1. interstitial C near the SiO2/4H-SiC interfaces on both polar faces (model 3), 4.8 Å into a-SiO2 from interface 1 (Si-face 4H-SiC(0001)/SiO2), coordinated by 1 O and 1 Si in charge state +2, by 1 O and 2 Si in charge state -2: HISS (remark: one site in one model; includes a wider rearrangement of the stack; the defect moves or rebonds away from this site; its depth differs with its charge; the same calculation in HSE06 missed its lab check) Fermi level above the 4H-SiC VBM at which charge states +2 and 0 have equal formation energy 0.68 eV